First-principles data

Task: estimate the HSE06 ΔSCF on r²SCAN+rVV10 geometries result for a surface Hf atom (bonded to 6 O, and to N of the adsorbate; 1.0 Å below the adsorbate-free surface's top heavy atom; one of 2 alike) beside intact adsorbed SiH(NMe2)3 on pristine (-111) facet of m-HfO2 (coverage 0.76 per nm²) (remark: its lab check passed, but had no case like this; its calibration, in a metal, may not carry over; less sure for a transition metal in a compound).
Answer: Hf 4f7/2 BE (vs. E_vac of the adsorbate-free surface, one-point calibration to experiment) 21.60 eV